DFT results

compound; space group; theory; volume [Å³/atom]
YZnPS; R-3m; rVV10; 22
Heusler ScPd2In; Fm-3m, no. 225; HSE06 hybrid DFT; 18
Sn2C3Si3; Cmm2, no. 35; HSE06 hybrid DFT; 16
tin(IV) sulfide (SnS2); Fd-3m, no. 227; optB88-vdW; 24